DFT results

According to PBEsol + SOC, BaSr2Al2Sn2 (Immm, No. 71) has a Tc (μ* = 0.10) of 0.00 K and a Tc (μ* = 0.16) of 0.00 K. According to PBEsol + SOC, ThMg2 (Fd-3m, No. 227) has a Tc (μ* = 0.10) of 0.83 K and a Tc (μ* = 0.16) of 0.24 K. According to DFT (r2SCAN), PtTe (R-3m, No. 166) has a Tc (μ* = 0.10) of 0.49 K and a Tc (μ* = 0.16) of 0.00 K. At the PBEsol + SOC level, BaPtP (P2_13, No. 198) shows a Tc (μ* = 0.10) of 0.35 K and a Tc (μ* = 0.16) of 0.00 K. At the DFT (r2SCAN) level, V5B6 (Cmmm) shows a Tc (μ* = 0.10) of 0.00 K and a Tc (μ* = 0.16) of 0.00 K. At the DFT (r2SCAN) level, Ti6CN5 (C2/m, No. 12) shows a Tc (μ* = 0.10) of 5.6 K and a Tc (μ* = 0.16) of 1.8 K. At the DFT (r2SCAN) level, Ir2Si (Pnma) shows a Tc (μ* = 0.10) of 1.5 K and a Tc (μ* = 0.16) of 0.38 K. At the DFT (r2SCAN) level, Sc4S3 (Cmmm, No. 65) shows a Tc (μ* = 0.10) of 0.44 K and a Tc (μ* = 0.16) of 0.00 K. According to PBEsol + SOC, BaPt (P6_3/mmc, No. 194) has a Tc (μ* = 0.10) of 0.00 K and a Tc (μ* = 0.16) of 0.00 K. At the DFT (PBEsol) level, BaCu8As4 (I4/m) shows a Tc (μ* = 0.10) of 0.13 K and a Tc (μ* = 0.16) of 0.00 K. According to DFT (r2SCAN), MgZn2-type ZrTc2 has a Tc (μ* = 0.10) of 15 K and a Tc (μ* = 0.16) of 11 K. According to DFT (r2SCAN), Ni5Al3 (Cmmm) has a Tc (μ* = 0.10) of 0.00 K and a Tc (μ* = 0.16) of 0.00 K.